DFT results

Formula & Case & Method & Remark & Result \\
\hline
amorphous indium gallium zinc oxide with an atomic ratio of In:Ga:Zn = 1:1:2 & Zn atom (bonded to 5 O; 3.92 Å from the defect) at an O vacancy holding one H (charge +1; as H on metal; the missing O was bonded to 2 In and 2 Zn; nearest metals In at 1.9 Å, Zn at 2.5 Å, In at 2.6 Å, Zn at 3.0 Å and Zn at 3.4 Å) & DFT-r2SCAN & not checked against measurements; a learned potential made the glass; without the cell's charged background, about 0.2 eV higher per unit of positive charge; with the core hole its sign may differ & Zn 1s BE shift (initial state only) vs. mean Zn BE of the defect-free film 0.10 eV; initial-state Zn 1s core-level shift (CLS) from the same atom's binding energy in the pristine structure 0.11 eV \\
amorphous indium gallium zinc oxide with an atomic ratio of In:Ga:Zn = 1:3:6 & Zn atom (bonded to 4 O; 3.39 Å from the defect) at an O vacancy (charge 0; the missing O was bonded to 2 Ga and 2 Zn; nearest metals Ga at 1.4 Å, Ga at 1.6 Å, Zn at 2.1 Å, Zn at 2.5 Å and Zn at 3.3 Å) & DFT-r2SCAN & not checked against measurements; a learned potential made the glass; with the core hole its sign may differ & Zn 1s BE shift (initial state only) vs. mean Zn BE of the defect-free film -0.10 eV; initial-state Zn 1s core-level shift (CLS) from the same atom's binding energy in the pristine structure -0.07 eV \\
a-In-Zn-O (cation ratio In:Zn = 1:5) & Zn atom (bonded to 4 O; 2.85 Å from the defect) at interstitial H (charge -1; as H on metal; nearest metals Zn at 1.6 Å, Zn at 1.7 Å, Zn at 2.7 Å, Zn at 2.7 Å and Zn at 2.8 Å) & DFT-r2SCAN & not checked against measurements; a learned potential made the glass; usually not the lowest form at this charge; without the cell's charged background, about 0.2 eV higher per unit of positive charge; with the core hole its sign may differ & Zn 1s BE shift (initial state only) vs. mean Zn BE of the defect-free film -0.15 eV; initial-state Zn 1s core-level shift (CLS) from the same atom's binding energy in the pristine structure -0.18 eV \\
amorphous In-Ga-Zn oxide (In:Ga:Zn = 1:3:2) & Zn atom (neighbours O at 1.87, 1.96, 2.05 and 2.08 Å; nearest metal Ga at 2.79 Å; 2.65 Å from the defect) at interstitial H (charge +1; as a hydroxyl; nearest metals Ga at 2.5 Å, Zn at 2.6 Å, Zn at 2.6 Å, Zn at 2.7 Å and Zn at 2.7 Å) & DFT-r2SCAN & not checked against measurements; a learned potential made the glass; without the cell's charged background, about 0.2 eV higher per unit of positive charge; with the core hole its sign may differ & Zn 1s BE shift (initial state only) vs. mean Zn BE of the defect-free film 0.35 eV; initial-state Zn 1s core-level shift (CLS) from the same atom's binding energy in the pristine structure 0.56 eV \\
a-Ga-Zn-O (cation ratio Ga:Zn = 1:2) & Zn atom (bonded to 4 O; to 5 O without the defect; 2.04 Å from the defect) at an O vacancy holding one H (charge -1; as H on metal; the missing O was bonded to 1 Ga and 3 Zn; nearest metals Zn at 1.5 Å, Zn at 1.6 Å, Zn at 1.8 Å, Zn at 2.0 Å and Zn at 3.3 Å) & DFT-r2SCAN & not checked against measurements; a learned potential made the glass; metals trap two of the electrons, and in HSE06 such forms are almost never as stable as charge +1; without the cell's charged background, about 0.2 eV higher per unit of positive charge; with the core hole its sign may differ & Zn 1s BE shift (initial state only) vs. mean Zn BE of the defect-free film 0.23 eV; initial-state Zn 1s core-level shift (CLS) from the same atom's binding energy in the pristine structure 0.76 eV \\
amorphous indium gallium zinc oxide with an atomic ratio of In:Ga:Zn = 3:1:2 & Zn atom (bonded to 4 O; 3.72 Å from the defect) at an O vacancy (charge 0; the missing O was bonded to 1 In, 1 Ga and 2 Zn; nearest metals Ga at 1.8 Å, Zn at 1.9 Å, Zn at 2.4 Å, In at 2.5 Å and In at 3.4 Å) & DFT-r2SCAN & not checked against measurements; a learned potential made the glass; with the core hole its sign may differ & Zn 1s BE shift (initial state only) vs. mean Zn BE of the defect-free film 0.12 eV; initial-state Zn 1s core-level shift (CLS) from the same atom's binding energy in the pristine structure 0.10 eV \\
a-InGaZnO$_4$ cooled at a rate of 270 × 10¹² K/s & Zn atom (bonded to 3 O; to 4 O without the defect; 2.52 Å from the defect) at an O vacancy holding one H (charge -1; as H on metal; the missing O was bonded to 1 In, 1 Ga and 2 Zn; nearest metals Ga at 1.9 Å, Zn at 2.4 Å, Zn at 2.5 Å, In at 2.9 Å and Ga at 3.4 Å) & DFT-r2SCAN & not checked against measurements; a learned potential made the glass; it may ionize in a larger cell; metals trap two of the electrons, and in HSE06 such forms are almost never as stable as charge +1; without the cell's charged background, about 0.2 eV higher per unit of positive charge; with the core hole its sign may differ & Zn 1s BE shift (initial state only) vs. mean Zn BE of the defect-free film 0.84 eV; initial-state Zn 1s core-level shift (CLS) from the same atom's binding energy in the pristine structure 0.55 eV \\
a-In-Zn-O (cation ratio In:Zn = 1:3) & Zn atom (bonded to 4 O; 3.57 Å from the defect) at an O vacancy holding one H (charge -1; as H on metal; the missing O was bonded to 1 In and 3 Zn; nearest metals Zn at 1.5 Å, Zn at 1.8 Å, In at 2.0 Å, Zn at 2.5 Å and Zn at 3.1 Å) & DFT-r2SCAN & not checked against measurements; a learned potential made the glass; it may ionize in a larger cell; metals trap two of the electrons, and in HSE06 such forms are almost never as stable as charge +1; without the cell's charged background, about 0.2 eV higher per unit of positive charge; with the core hole its sign may differ & Zn 1s BE shift (initial state only) vs. mean Zn BE of the defect-free film 0.09 eV; initial-state Zn 1s core-level shift (CLS) from the same atom's binding energy in the pristine structure -0.04 eV \\
amorphous In-Ga-Zn oxide (In:Ga:Zn = 4:2:3) & Zn atom (bonded to 4 O; to 5 O without the defect; 3.38 Å from the defect) at interstitial H (charge -1; as H on metal; nearest metals In at 1.8 Å, In at 2.0 Å, Ga at 2.8 Å, Zn at 3.3 Å and Zn at 3.4 Å) & DFT-r2SCAN & not checked against measurements; a learned potential made the glass; usually not the lowest form at this charge; includes a lasting rearrangement of the glass; without the cell's charged background, about 0.2 eV higher per unit of positive charge; with the core hole its sign may differ & Zn 1s BE shift (initial state only) vs. mean Zn BE of the defect-free film 0.03 eV; initial-state Zn 1s core-level shift (CLS) from the same atom's binding energy in the pristine structure 0.17 eV \\
amorphous Ga-Zn oxide (Ga:Zn = 5:1) & Zn atom (bonded to 4 O; 2.38 Å from the defect) at an O vacancy (charge +2; the missing O was bonded to 2 Ga and 1 Zn; nearest metals Ga at 2.0 Å, Zn at 2.4 Å, Ga at 2.9 Å, Ga at 3.0 Å and Ga at 3.1 Å) & DFT-r2SCAN & not checked against measurements; a learned potential made the glass; includes a lasting rearrangement of the glass; without the cell's charged background, about 0.2 eV higher per unit of positive charge; with the core hole its sign may differ & Zn 1s BE shift (initial state only) vs. mean Zn BE of the defect-free film 0.42 eV; initial-state Zn 1s core-level shift (CLS) from the same atom's binding energy in the pristine structure 0.27 eV \\
amorphous indium gallium zinc oxide with an atomic ratio of In:Ga:Zn = 2:3:1 & Zn atom (bonded to 4 O; 3.79 Å from the defect) at interstitial H (charge -1; as H on metal; nearest metals Ga at 1.5 Å, Ga at 1.9 Å, Ga at 3.1 Å, Ga at 3.6 Å and In at 3.8 Å) & DFT-r2SCAN & not checked against measurements; a learned potential made the glass; usually not the lowest form at this charge; includes a lasting rearrangement of the glass; without the cell's charged background, about 0.2 eV higher per unit of positive charge; with the core hole its sign may differ & Zn 1s BE shift (initial state only) vs. mean Zn BE of the defect-free film -0.26 eV; initial-state Zn 1s core-level shift (CLS) from the same atom's binding energy in the pristine structure -0.65 eV \\
amorphous In-Ga-Zn oxide (In:Ga:Zn = 1:1:4) & Zn atom (bonded to 4 O; 2.49 Å from the defect) at interstitial H (charge -1; as a hydroxyl; nearest metals Zn at 2.5 Å, Zn at 2.6 Å, In at 2.7 Å, In at 2.8 Å and Zn at 2.9 Å) & DFT-r2SCAN & not checked against measurements; a learned potential made the glass; it may ionize in a larger cell; metals trap two of the electrons, and in HSE06 such forms are almost never as stable as charge +1; without the cell's charged background, about 0.2 eV higher per unit of positive charge; with the core hole its sign may differ & Zn 1s BE shift (initial state only) vs. mean Zn BE of the defect-free film 0.29 eV; initial-state Zn 1s core-level shift (CLS) from the same atom's binding energy in the pristine structure 0.28 eV \\
a-Ga-Zn-O (cation ratio Ga:Zn = 1:5) & Zn atom (bonded to 4 O; 3.72 Å from the defect) at an O vacancy holding two H (charge +2; as one H on metal and a hydroxyl; the missing O was bonded to 4 Zn; nearest metals Zn at 2.1 Å, Zn at 2.2 Å, Zn at 2.3 Å, Zn at 2.8 Å and Zn at 3.7 Å) & DFT-r2SCAN & not checked against measurements; a learned potential made the glass; without the cell's charged background, about 0.2 eV higher per unit of positive charge; with the core hole its sign may differ & Zn 1s BE shift (initial state only) vs. mean Zn BE of the defect-free film -0.01 eV; initial-state Zn 1s core-level shift (CLS) from the same atom's binding energy in the pristine structure 0.03 eV \\
amorphous In-Ga-Zn oxide (In:Ga:Zn = 5:1:6) & Zn atom (bonded to 4 O; 3.34 Å from the defect) at an O vacancy holding one H (charge -1; as H on metal; the missing O was bonded to 1 In, 1 Ga and 2 Zn; nearest metals Zn at 1.9 Å, Ga at 1.9 Å, In at 2.2 Å, Zn at 2.3 Å and Zn at 3.4 Å) & DFT-r2SCAN & not checked against measurements; a learned potential made the glass; it may ionize in a larger cell; metals trap two of the electrons, and in HSE06 such forms are almost never as stable as charge +1; without the cell's charged background, about 0.2 eV higher per unit of positive charge; with the core hole its sign may differ & Zn 1s BE shift (initial state only) vs. mean Zn BE of the defect-free film 0.09 eV; initial-state Zn 1s core-level shift (CLS) from the same atom's binding energy in the pristine structure 0.10 eV \\
amorphous indium gallium zinc oxide with an atomic ratio of In:Ga:Zn = 2:1:3 & Zn atom (neighbours O at 2.00, 2.01 and 2.08 Å; H at 1.58 Å; nearest metal Zn at 3.08 Å; 1.58 Å from the defect) at interstitial H (charge -1; as H on metal; nearest metals Zn at 1.6 Å, Zn at 1.9 Å, Zn at 2.8 Å, Zn at 3.0 Å and In at 3.1 Å) & DFT-r2SCAN & not checked against measurements; a learned potential made the glass; the structure isn't a minimum in HSE06; usually not the lowest form at this charge; without the cell's charged background, about 0.2 eV higher per unit of positive charge; with the core hole its sign may differ & Zn 1s BE shift (initial state only) vs. mean Zn BE of the defect-free film 0.91 eV; initial-state Zn 1s core-level shift (CLS) from the same atom's binding energy in the pristine structure 0.38 eV \\
amorphous indium gallium zinc oxide with an atomic ratio of In:Ga:Zn = 10:1:1 & Zn atom (neighbours O at 1.90, 1.93, 1.93 and 2.01 Å; nearest metal In at 2.96 Å), quenched structure 1, no defects & DFT-r2SCAN & not checked against measurements; a learned potential made the glass & Zn 1s BE shift (initial state only) vs. mean Zn BE of the defect-free film -0.17 eV \\